DFT results

* Cr(CO)₄(PH₃) + CO⁺ product channel in the gas-phase dissociation of Cr(CO)₅(PH₃)⁺: ωB97M-V//ωB97X-D3(BJ) (remark: not checked against measurements; far from the other functionals; the double hybrid and the other functionals disagree) dissociation energy D_0 8.63 eV
* SiHCl₃ adsorbed on Si-terminated PtSi(011) (axes b < a < c) with 6.3 Cl per nm² adsorbed beforehand, 1.58 nm² of surface per periodic cell: r2SCAN+rVV10//rev-vdW-DF2 (remark: the same calculation in rev-vdW-DF2 missed its lab check on clean surfaces) chemisorption or physisorption energy (negative if bound) -0.35 eV, ΔE_ads relative to the clean surface (positive = weaker adsorption) 0.07 eV